Calculated properties

GFN1-xTB (tight binding) run on ordered Ge0.75Si0.25 (No. 156), In(Ge) (site 5 of 6), 1/24 substitution finished: calculated electronic gap between occupied and empty levels = 0.000 eV
PBEsol run on In3Ga2PAs4 (Cm), Hg substituting for In (next to 1 As and 3 P), 1 in 9 finished: calculated electronic gap between occupied and empty levels = 0.000 eV
PBEsol run on ordered In0.5Al0.5O (No. 194), Pb(In), 1/8 substitution finished: calculated electronic gap between occupied and empty levels = 0.000 eV
HSE06 run on TiPb2S6 (P-3m1), N substituting for S (site 1 of 3), 16.7% N finished: calculated electronic gap between occupied and empty levels = 0.000 eV, net magnetic moment of the simulation cell (spin only) = 1 Bohr magnetons, maximum spin magnetic moment on a single atom = 0.522 Bohr magnetons
r2SCAN run on ordered NbAs0.5P0.5 (No. 7), W(Nb) (site 2 of 2), 1/16 substitution finished: calculated electronic gap between occupied and empty levels = 0.000 eV
HSE06 run on InGa3Al2N6 (No. 115), Hg(In), 1/4 substitution finished: calculated electronic gap between occupied and empty levels = 0.000 eV, maximum spin magnetic moment on a single atom = 0.212 Bohr magnetons
PBE+D3(BJ) run on ordered MgSn0.5Si0.5N2 (No. 82), neutral V(Si), 32-atom simulation cell finished: calculated electronic gap between occupied and empty levels = 0.218 eV
B3LYP run on GaAl2As3 (No. 156), neutral V(As) (next to 3 Al and 1 Ga), 24-atom simulation cell finished: calculated electronic gap between occupied and empty levels = 0.000 eV
WC run on Li2AgSb (No. 63), Ge(Sb), 1/8 substitution finished: calculated electronic gap between occupied and empty levels = 0.000 eV
BLYP run on tin(IV) nitride (No. 159), S(N) (site 2 of 4), 1/16 substitution finished: calculated electronic gap between occupied and empty levels = 0.000 eV
PBE run on ordered MoS0.5SeTe0.5 (No. 156), neutral Te(i), 24-atom simulation cell finished: calculated electronic gap between occupied and empty levels = 0.000 eV
PBEsol run on InAlS3 (No. 148), Ga(Al), 1/6 substitution finished: calculated electronic gap between occupied and empty levels = 0.910 eV
HSE06@PBE run on GeSiO4 (C2), N substituting for O (site 2 of 5), 1 in 24 finished: calculated electronic gap between occupied and empty levels = 3.228 eV, net magnetic moment of the simulation cell (spin only) = 1 Bohr magnetons, maximum spin magnetic moment on a single atom = 0.311 Bohr magnetons
LDA run on ordered Ge0.25Si0.75 (No. 156), neutral V(Ge), 36-atom simulation cell finished: calculated electronic gap between occupied and empty levels = 0.000 eV
HSE06 run on ordered GaAs0.25Sb0.75 (No. 38), neutral As(Sb) (site 2 of 2), 32-atom simulation cell finished: calculated electronic gap between occupied and empty levels = 0.032 eV
r²SCAN+D3(BJ) run on ordered MoS1.5Te0.5 (No. 156), neutral V(S) (site 1 of 3), 24-atom simulation cell finished: calculated electronic gap between occupied and empty levels = 0.000 eV
PBE run on C15 Au2Pb, In(Au), 1/16 substitution finished: calculated electronic gap between occupied and empty levels = 0.000 eV
PBEsol run on In2GaN3 (No. 156) finished: calculated electronic gap between occupied and empty levels = 0.019 eV
revPBE run on ReSTe (No. 119) finished: calculated electronic gap between occupied and empty levels = 0.101 eV
LDA run on ordered MoS0.5Te1.5 (No. 156), neutral Te(i), 24-atom simulation cell finished: calculated electronic gap between occupied and empty levels = 0.000 eV
LDA run on In4Se3S (P3m1), Hg substituting for In (site 3 of 4), 1 in 16 (remark: doubtful: the moment doesn't fit the electron count, so bands are partly filled on this k-mesh) finished: calculated electronic gap between occupied and empty levels = 0.000 eV
r²SCAN+rVV10 run on wurtzite mercuric sulfide, neutral Ar(i), 36-atom simulation cell finished: calculated electronic gap between occupied and empty levels = 0.000 eV
PBE+D3(BJ) run on ordered Hf0.5Zr0.5S1.5Se0.5 (No. 156), Bi(S) (site 3 of 3), 1/12 substitution finished: calculated electronic gap between occupied and empty levels = 0.000 eV
PBEsol run on germanium(IV) nitride (No. 220), Bi(Ge), 1/12 substitution (remark: doubtful: the moment doesn't fit the electron count, so bands are partly filled on this k-mesh) finished: calculated electronic gap between occupied and empty levels = 0.000 eV, calculated maximum gap around the Fermi energy = 0.238 eV